{"compound": "amorphous GeSe2", "system": "reaction Se-Se + HBr → Se-Br + H-Se of one molecule with one Se-Se bond, at one 2.36 Å bond picked as typical, with the attacked Se bonded to 1 Ge and 1 Se, and the leaving Se to 1 Se and 1 Ge at an angle of 101° to the bond, in the product", "method": "r2SCAN+rVV10", "remark": "a learned potential made the glass", "QTAIM charge of the attacked Se center [e]": -0.07, "net Bader charge on the departing Se [e]": -0.20, "Bader charge of the molecule-derived Br [e]": -0.23, "Bader charge on the transferred H atom [e]": -0.02}